According to GGA-PBEsol, La4N4OY [C2/m, No. 12] has a formation energy of -1.82 eV per atom.
According to r²SCAN, KPtSn [Pnma, No. 62] has a bulk modulus of 60 GPa.
At the r²SCAN level, delta-TiU2 shows a bulk modulus of 138 GPa.
At the r²SCAN+rVV10 level, Hf2TiGeO8 [I-4] shows a density of 8.08 g/cm³, an energy above competing phases of -2 meV/atom and a cohesive energy of 7.03 eV/atom.
At the the study of a defect (r²SCAN, against HSE06's band edges) level, P on S's site in AgMgAlS3 [C2221] shows a defect's formation energy in mid-gap, under the growth that favours it of 1.40 eV.
At the r²SCAN level, CNb2Zn [P63/mmc, No. 194] shows a bulk modulus of 174 GPa.
At the HSE06+D3 level, BiCuMg [F-43m, No. 216] shows a density of 8.14 g/cm³.
At the r²SCAN level, As8Cs6Ga13Ge13 [F-43m, No. 216] (element: As) shows a mean screening shift of As 3d5/2 of 0.03 eV.
At the r²SCAN level, Mg2N9Zr6 [Cmcm, No. 63] shows a shear modulus of 132 GPa and a Young's modulus of 330 GPa.
At the r²SCAN, against HSE06's band edges level, interstitial Cl (Cl_i) in AlO3Sc [R3c, No. 161] shows a defect's donor level, below the conduction-band bottom of 3.84 eV, a defect's acceptor level, above the valence-band top of 2.81 eV and a defect's deepest level, from the nearer band edge of 2.81 eV.
At the the study of adsorption in HSE06+D4 (starting from r²SCAN's structures) level, the (010) face of CuIn4Nb5O20 [P2/c, No. 13] shows an adsorption energy of H2O by HSE06+D4 of -1.12 eV.
At the r²SCAN level, C3Se6Zr8 [P21/m, No. 11] shows a theoretical band gap of 0.00 eV.
At the HSE level, Ag20Bi3TcOF31 [Cm] shows a theoretical least direct gap of 2.46 eV.
At the r²SCAN level, BiGe2Zr4 [Cmce, No. 64] shows a theoretical band gap of 0.00 eV.
At the r²SCAN+rVV10 level, the (001) surface of NiAuAl [P4/nmm] (no spin) shows a surface energy of 1.42 J/m².
At the GGA-PBEsol level, the (10-10) face of C2Re3V [P63/mmc, No. 194] shows a work function of 4.92 eV.